Q: What does GGA-PBEsol give for PZT 50/50 (No. 25) ((010)-plane biaxial strain: +2.25%)?
A: The longest Pb–neighbour distance in the first coordination sphere is 2.922 Å and the strain perpendicular to the (010) plane is -1.524 %.

Task: estimate the GGA-PBE result for PbGa2O4 (Cc) (-1.5% biaxial strain in the (001) plane).
Answer: longest Pb–neighbour distance in the first coordination sphere 2.431 Å and strain perpendicular to the (001) plane 1.010 %

Q: What does r2SCAN meta-GGA give for PbSnSTe (Pmm2) (-3% biaxial strain in the (001) plane)?
A: The longest Pb–neighbour distance in the first coordination sphere is 3.259 Å and the strain perpendicular to the (001) plane is 2.853 %.